First-principles data

formula	system	method	remark	energy of the heaped or upright form less the flat-lying form [eV]
In_6 on Ru(0001)-(2×2)-O (0.25 ML, hcp sites)	before reaction with the surface	PBEsol	the same calculation in r2SCAN+rVV10 missed its lab check; a larger cell may hold a lower, longer shape	0.74
Ta_4/α-cristobalite SiO₂(101) with 4.9 single Si–OH groups per nm²	before reaction with the surface	HSE06+D3(BJ)//r2SCAN+rVV10	the same calculation in r2SCAN+rVV10 missed its lab check; may include a change of the surface itself; rests on an intact structure that is metastable against reacting with the surface	-0.61